Calculated properties

According to r²SCAN+rVV10, a PtCoO2 (01-12) [R-3m]/AlSb (110) [F-43m] junction has a shortest distance across the interface of 1.83 Å and an interface dipole (ID) of 0.707 eV.
At the r²SCAN+rVV10 with HSE06 band edges level, GaAs (100) [F-43m] on AgCuS (110) [Cmcm], fit 3 shows a ΔEv (GaAs relative to AgCuS) of 0.489 eV and a ΔEc (GaAs relative to AgCuS) of 0.666 eV.